DFT results

compound; system; method; remark; log10 of the site-normalised net rate (s⁻¹) at 150 °C, parallel reactions not considered; log10 of the site-normalised net rate (s⁻¹) at 250 °C, parallel reactions not considered; log10 of the site-normalised net rate (s⁻¹) at 350 °C, parallel reactions not considered
pristine W(110); "reaction HfCp(NMe2)3 → C11H22HfN3* + H* (by C-H scission; HfCp(NMe2)3 = (cyclopentadienyl)tris(dimethylamido)hafnium) at a full inhibitor layer of (dimethylamino)dimethyl(octyl)silane (bound by SiMe2(nOct)(NMe2) → SiC11H26N* + CH3*; 1.3 per nm²), in-plane cell area 1.48 nm², pressure of the gas 10 Pa"; transition-state theory on rev-vdW-DF2//r2SCAN+rVV10; "not checked against measurements; an unconfirmed saddle; assumes that the H is carried off; with estimated vibrations"; -10.9; -10.2; -9.7